Within r2SCAN+rVV10, zinc blende GaN co-doped with 8.33% Mg and 8.33% Si on the cation sites (zero pressure, one Ga₄₀Mg₄Si₄N₄₈ SQS) is found to have an effective coordination number of N of 3.8 and an average bond length of N of 1.925 angstrom. The reaction AsH3(g) + CH3* → AsH2* + CH4(g) (exchange with a surface group; the molecule's H atom bonds to the surface group's C atom, and the rest of the molecule stays on the surface) at a surface Ga atom on otherwise clean GaAs(111)A-2×2 (H adsorbed on a neighbouring As atom, 1.66 nm² slab cell) was studied in transition-state theory on r2SCAN+rVV10 (remark: not checked against measurements), where its log10 of the reaction rate per free site in s⁻¹ from the gas at 1 Torr and 400 °C equals -1.9, its log10 of the reaction rate per free site in s⁻¹ from the gas at 1 Torr and 550 °C equals -1.1, its log10 of the reaction rate per free site in s⁻¹ from the gas at 1 Torr and 700 °C equals -0.6, its log k (base 10, s⁻¹) referenced to the adsorbed state, T = 400 °C equals 4.7, its log k (base 10, s⁻¹) referenced to the adsorbed state, T = 550 °C equals 6.0 and its log k (base 10, s⁻¹) referenced to the adsorbed state, T = 700 °C equals 6.9. Within HSE06-D3(BJ)//r2SCAN+rVV10, the reaction Zr* + 4 F* + CH3CN(g) → Zr vacancy + ZrF4(CH3CN)(g) at a top Zr atom (originally bonded to 6 F) on β-ZrF₄(100) surface (1.54 nm² supercell) (remark: not checked against measurements) is found to have an overall reaction energy, normalised to the number of atoms removed of 2.35 eV. Within DD-PBE0, oxygen vacancy in amorphous In–Ga–Zn–O (In:Ga:Zn = 2:1:1) (remark: a learned potential made the glass; not checked against measurements; in r2SCAN it would probably ionise first at most sites; a larger cell would probably lower r2SCAN's barrier at most sites) is found to have a σ_sites of the minimum single-hop vacancy hopping barrier, q = 0 of 0.71 eV.